Calculated properties

Task: estimate the r2SCAN+U+rVV10 result for the (100) surface of beta-Cu2V2O7 (C2/c).
Answer: E_surf 0.81 J/m^2